Simulation summary

α-cristobalite SiO2(101) surface with 4.9 single silanol groups per nm², band of the bend of OH bonded to Si (the highest in wavenumber of 3 such; one mode per cell) at the reacting site after the step Si-O-H* + HfCl4 → Si-O-HfCl3* + HCl (earlier: SiCl4 binds at O-H and loses Cl as HCl, then H2O replaces the grafted group's Cl with OH, releasing HCl (three times)), cell area 1.6 nm²
functional: rev-vdW-DF2
remark: such values missed their lab check in r2SCAN+rVV10; the product may have lower forms
ω_harm: 1178 cm-1